Simulation summary

## perovskite BaTiO3 with 1 La for Ba and 1 Al for Ti in 8 formula units, one quasi-random cell, stress-free
DFT (LDA) results
remark: not checked against measurements
total energy relative to the perovskite end members (0.875 BaTiO3 + 0.125 LaAlO3): 68.2 meV per formula unit